Computed values

Compound, Symmetry, Method, Result
Sc3Ga3Al2, Cmcm, r2SCAN, interband contribution to ε2 at 3 eV 14; interband contribution to ε2 at 5 eV 12
SrAl2Sn2, I4/mmm, r2SCAN, interband contribution to ε2 at 0.5 eV 33; interband contribution to ε2 at 0.75 eV 12; interband contribution to ε2 at 1 eV 6.4; interband contribution to ε2 at 1.25 eV 5.8; interband contribution to ε2 at 1.5 eV 5.6; interband contribution to ε2 at 2 eV 22
ordered NiRhAs0.5P0.5, P4mm, r2SCAN, interband contribution to ε2 at 3 eV 20; interband contribution to ε2 at 5 eV 8.1
VMo4Rh5, Pmmm, r2SCAN, interband contribution to ε2 at 3 eV 27; interband contribution to ε2 at 5 eV 10
MgTiNiZn, F-43m, r2SCAN, interband contribution to ε2 at 3 eV 14; interband contribution to ε2 at 5 eV 7.0
Pd3Pt2Sb2, C2/m, r2SCAN, interband contribution to ε2 at 0.5 eV 63; interband contribution to ε2 at 0.75 eV 49; interband contribution to ε2 at 1 eV 35; interband contribution to ε2 at 1.25 eV 26; interband contribution to ε2 at 1.5 eV 21; interband contribution to ε2 at 2 eV 16
ZrNi2Rh, P4/mmm, r2SCAN, interband contribution to ε2 at 3 eV 26; interband contribution to ε2 at 5 eV 11
TiAgAl2, P4/mmm, r2SCAN, interband contribution to ε2 at 0.5 eV 28; interband contribution to ε2 at 0.75 eV 26; interband contribution to ε2 at 1 eV 26; interband contribution to ε2 at 1.25 eV 26; interband contribution to ε2 at 1.5 eV 25; interband contribution to ε2 at 2 eV 21